r2SCAN+rVV10 predicts that tetragonal Li4Cu2Te3 [I4/mmm] has a D_calc of 4.74 g/cm³, an energy above the lowest-energy combination of other phases of 81 meV/atom and a cohesion energy of 3.20 eV/atom.
r2SCAN+rVV10 predicts that tetragonal LuThBi [I4/mmm] has a D_calc of 11.56 g/cm³, an energy above the lowest-energy combination of other phases of 102 meV/atom, a cohesion energy of 5.04 eV/atom and an electronic density of states at the Fermi level N(EF) of 0.76 per eV per atom.
r2SCAN+rVV10 predicts that tetragonal Cs2SrCl4 [I4/mmm] has a D_calc of 3.06 g/cm³, an energy above the lowest-energy combination of other phases of 41 meV/atom and a cohesion energy of 3.82 eV/atom.
r2SCAN predicts that orthorhombic MnCoB [Pmma] has a D_calc of 7.45 g/cm³, an energy above the lowest-energy combination of other phases of -42 meV/atom, a cohesion energy of 5.09 eV/atom and an electronic density of states at the Fermi level N(EF) of 0.34 per eV per atom.
PBE gives RbLiMoO4 [P63] a D_calc of 3.15 g/cm³, an energy above the lowest-energy combination of other phases of 7 meV/atom and a cohesion energy of 5.21 eV/atom.
r2SCAN predicts that tetragonal CoBe3 [I4/mmm] has a D_calc of 4.29 g/cm³, an energy above the lowest-energy combination of other phases of -53 meV/atom, a cohesion energy of 4.25 eV/atom and an electronic density of states at the Fermi level N(EF) of 0.10 per eV per atom.
In experiments on AgInS2 (I-42d), the density is 5 g/cm³ (chalcopyrite, X-ray). PBE gives tetragonal AgInS2 a D_calc of 4.71 g/cm³, an energy above the lowest-energy combination of other phases of -48 meV/atom and a cohesion energy of 3.18 eV/atom.
r2SCAN gives tetragonal RbLiZnBr4 [I-4] a D_calc of 3.09 g/cm³ and a cohesion energy of 2.81 eV/atom.
PBEsol gives LaY2Co2 [C2/m] a D_calc of 6.58 g/cm³ and an electronic density of states at the Fermi level N(EF) of 0.97 per eV per atom.
r2SCAN+rVV10 predicts that tetragonal ordered Rb0.5Na0.5NiF3 [P4/mmm] has a D_calc of 4.51 g/cm³, an energy above the lowest-energy combination of other phases of 31 meV/atom and a cohesion energy of 4.31 eV/atom.
r2SCAN predicts that orthorhombic Mn4FePt5 [Pmmm] has a D_calc of 14.24 g/cm³, an energy above the lowest-energy combination of other phases of 21 meV/atom, a cohesion energy of 5.25 eV/atom and an electronic density of states at the Fermi level N(EF) of 0.26 per eV per atom.
r2SCAN predicts that WMoC [Pca21] has a D_calc of 13.00 g/cm³, an energy above the lowest-energy combination of other phases of 49 meV/atom, a cohesion energy of 7.15 eV/atom and an electronic density of states at the Fermi level N(EF) of 0.48 per eV per atom.
r2SCAN gives rhombohedral Li4Pd3O8 [R-3m] a D_calc of 5.45 g/cm³, an energy above the lowest-energy combination of other phases of 135 meV/atom and a cohesion energy of 3.87 eV/atom.
PBEsol gives cubic VRuGe [F-43m] a D_calc of 7.88 g/cm³ and an electronic density of states at the Fermi level N(EF) of 1.64 per eV per atom.
r2SCAN+rVV10 gives monoclinic CuFeO(OH)2F [P21] a D_calc of 4.53 g/cm³ and a cohesion energy of 4.26 eV/atom.
PBE gives NdSmMg2Ag4 [P4/mmm] a D_calc of 7.10 g/cm³, an energy above the lowest-energy combination of other phases of 1 meV/atom and an electronic density of states at the Fermi level N(EF) of 1.01 per eV per atom.